| Compound | Space group | Method | Bulk modulus B0 [GPa] |
|---|---|---|---|
| Nb8CN4 | P4/mmm | PBEsol | 278 |
| monoclinic Ag4AlGa3Te8 | Cm | PET-OMat-S (machine-learned potential) | 37 |
| orthorhombic ordered Ta0.5Nb1.5C | Pmc2_1 | PET-OMat-S (machine-learned potential) | 233 |
| orthorhombic RuCo2Cu2Al5 | Amm2 | r2SCAN | 159 |
| monoclinic CoRu3Ni4Si4 | Pm | r2SCAN | 250 |
| triclinic V3Mn2ReCo3Pt3 | P-1 | MACE-MPA-0 (machine-learned potential) | 200 |
| Ta3W4N7 | P-6m2 | PBEsol | 386 |
| orthorhombic Y3ScIn2N6 | Pmmm | r2SCAN | 177 |